compound, symmetry, case, theory, cell volume per atom [Å³ per atom]
Ga4Al4Sb5As3, P3m1, -0.75% biaxial strain in the (11-20) plane, DFT (PBEsol), 26.3
MnNb7, I4/mmm, -, HSEsol, 16.5
PbCdSe2, Pmc21, -, MACE-MPA-0 (machine-learned potential), 34.4
Co5Si3, Cmmm, -, SevenNet-l3i5 (machine-learned potential), 10.7